Simulation summary

Crystal; Symmetry; System; Theory; DOS within ~0.4 eV of E_F [states/eV per atom]
Ta4Al3 intermetallic; P6/mmm, No. 191; Ta_Al^{×}, 28-atom cell; HSE06; 0.526